r2SCAN+rVV10 predicts that SnS-type Ge₂STe monolayer, GeS side up and GeTe side down (uniform polarization reversal, lattice kept fixed, s = all-atom arc length along the path) (remark: not checked against measurements) has a polar displacement of the metals along the armchair axis at s = 2.74 Å of 0.18 Å, a polar displacement of the metals along the armchair axis at s = 3.1 Å of 0.25 Å, a polar displacement of the metals along the armchair axis at s = 3.49 Å of 0.52 Å, a polar displacement of the metals along the armchair axis at s = 3.84 Å of 0.36 Å, a polar displacement of the metals along the armchair axis at s = 4.32 Å of -0.06 Å and a polar displacement of the metals along the armchair axis at s = 4.72 Å of -0.37 Å.